DFT results

titanium triselenide in P21/m, no. 11
functional: r2SCAN+D3(BJ)
average volume per atom: 22 Å3/atom

CsInBr3 in Imm2
functional: r2SCAN+rVV10
remark: doubtful: it includes the strain energy of another functional's geometry
formation enthalpy: -1.6 eV/atom

CrAs2 in P-6m2
functional: DFT (PBEsol)
modulus of rigidity (Hill average): 53.47 GPa
VRH Young's modulus: 138.2 GPa
elastic stiffness constant C11: 145.4 GPa
elastic stiffness constant C12: 77.87 GPa
elastic stiffness constant C13: 67.15 GPa
elastic stiffness constant C33: 333.1 GPa

Ga6P2As3Sb in P3m1, no. 156, at the lattice parameters of Al6P2As3Sb
functional: MS1
computed energy band gap: 0.0 eV

L21 Rh2MnSb
functional: SevenNet-l3i5 (machine-learned potential)
lowest q = 0 optical phonon frequency ν_opt (minus sign if imaginary): 103.5 1/cm

Ta2WGeSi5 in C2
functional: rVV10
remark: doubtful: it includes the strain energy of another functional's geometry
formation enthalpy: -0.2 eV/atom

TiTaGe2Si2 in C2, no. 5, at the lattice parameters of ZrTiGe2Si2
functional: DFT (r2SCAN)
intrinsic resistivity at 300 K: 25 μΩ·cm

SrCa2Br6 in P-62m, no. 189
functional: DFT (PBEsol)
formation enthalpy: -2.2 eV/atom